- LaLu3N2Se2F2 [No. 8], -1% (010) biaxial strain: DFT-r2SCAN strain-induced change in total energy 1.713 meV atom⁻¹, mean in-plane stress σ∥ (positive = tensile) -1.480 GPa
- K2NiF4-type Ca2SiO4, +1% (100) biaxial strain: DFT-PBEsol strain-induced change in total energy 2.087 meV atom⁻¹, mean in-plane stress σ∥ (positive = tensile) 3.206 GPa
- BaNiO3 [P63mc], -1.5% uniaxial strain along [11-20]: mBEEF strain-induced change in total energy 1.582 meV atom⁻¹, applied uniaxial stress (σ > 0 for tension) -2.112 GPa
- GaAl2P2As [No. 156], +2% strain applied along the [11-20] axis: DFT-r2SCAN strain-induced change in total energy 3.369 meV atom⁻¹, applied uniaxial stress (σ > 0 for tension) 2.553 GPa
- TiGeO4 [No. 119], -1% (001) biaxial strain: DFT-PBEsol strain-induced change in total energy 2.029 meV atom⁻¹, mean in-plane stress σ∥ (positive = tensile) -3.032 GPa
- Y2Sc2Se3S [No. 6], -1% (001) biaxial strain: PET-OMat-S (machine-learned potential) strain-induced change in total energy 1.751 meV atom⁻¹, mean in-plane stress σ∥ (positive = tensile) -1.261 GPa
- SnGe3Si6 [Imm2], -3% biaxial strain in the (100) plane: r2SCAN+rVV10 strain-induced change in total energy 23.36 meV atom⁻¹, mean in-plane stress σ∥ (positive = tensile) -5.567 GPa
- InAlP2 [No. 160], +2% (11-20) biaxial strain: DFT-PBEsol strain-induced change in total energy 8.406 meV atom⁻¹, mean in-plane stress σ∥ (positive = tensile) 2.906 GPa
- V4Ni [C2/m], +3% biaxial strain in the (001) plane, other dimensions held: PET-OMat-S (machine-learned potential) strain-induced change in total energy 27.57 meV atom⁻¹, mean in-plane stress σ∥ (positive = tensile) 10.90 GPa
- beta-Si3N4 [P63/m], -2.25% uniaxial strain along [11-20]: MS1 strain-induced change in total energy 5.883 meV atom⁻¹, applied uniaxial stress (σ > 0 for tension) -7.433 GPa
- ZnAl2Se4 [P-42m], +0.75% uniaxial strain along [110]: DFT (LDA) strain-induced change in total energy 0.355 meV atom⁻¹, applied uniaxial stress (σ > 0 for tension) 0.683 GPa
- cubic perovskite SrSiO3, +1.5% strain applied along the [110] axis: DFT-r2SCAN strain-induced change in total energy 2.681 meV atom⁻¹, applied uniaxial stress (σ > 0 for tension) 5.870 GPa
- PbO [No. 44], +1.6% (001) biaxial strain: DFT-r2SCAN strain-induced change in total energy 2.332 meV atom⁻¹, mean in-plane stress σ∥ (positive = tensile) 1.215 GPa
- Sb4Se4BrCl3 [No. 156], -3.6% strain applied along the [1-100] axis: rVV10 strain-induced change in total energy 5.588 meV atom⁻¹, applied uniaxial stress (σ > 0 for tension) -1.681 GPa
- Ba6Sr2MgCa3 [No. 44], -0.75% strain applied along the [100] axis: PET-MAD-S 1.6 (machine-learned potential) strain-induced change in total energy 0.118 meV atom⁻¹, applied uniaxial stress (σ > 0 for tension) -0.085 GPa
- CrSi2 [No. 70], +2% (001) biaxial strain: r2SCAN+rVV10 strain-induced change in total energy 9.742 meV atom⁻¹, mean in-plane stress σ∥ (positive = tensile) 6.474 GPa
- A-type Y2O3 [P-3m1], +1.8% shear strain between [0001] and [11-20]: r2SCAN+D3(BJ) strain-induced change in total energy 1.247 meV atom⁻¹, shear stress component 1.656 GPa
- HfMnAu4 [No. 12], +3% [010]/[100] shear strain: PET-OMat-S (machine-learned potential) strain-induced change in total energy 3.091 meV atom⁻¹, shear stress component 1.872 GPa
- In2Al2SbAs3 [No. 115], +1.5% strain applied along the [001] axis: r2SCAN+SOC strain-induced change in total energy 1.095 meV atom⁻¹, applied uniaxial stress (σ > 0 for tension) 0.885 GPa
- BaIn2 [No. 74], +1.5% (001) biaxial strain, out-of-plane dimension fixed: MACE-MPA-0 (machine-learned potential) strain-induced change in total energy 2.938 meV atom⁻¹, mean in-plane stress σ∥ (positive = tensile) 0.913 GPa
- GeSi2 [P-3m1], +1.5% biaxial strain in the (0001) plane: SCAN+rVV10 strain-induced change in total energy 5.728 meV atom⁻¹, mean in-plane stress σ∥ (positive = tensile) 3.084 GPa
- Ca4AsSbO [I4mm], +1.6% biaxial strain in the (100) plane: DFT-r2SCAN strain-induced change in total energy 4.375 meV atom⁻¹, mean in-plane stress σ∥ (positive = tensile) 1.743 GPa
- rock-salt MgSe [No. 225], +3% (110) biaxial strain: DFT-PBEsol strain-induced change in total energy 14.73 meV atom⁻¹, mean in-plane stress σ∥ (positive = tensile) 3.766 GPa
- InGa2AlAs4 [No. 25], -1.6% (001) biaxial strain: PET-OMAD-S (machine-learned potential) strain-induced change in total energy 3.448 meV atom⁻¹, mean in-plane stress σ∥ (positive = tensile) -1.462 GPa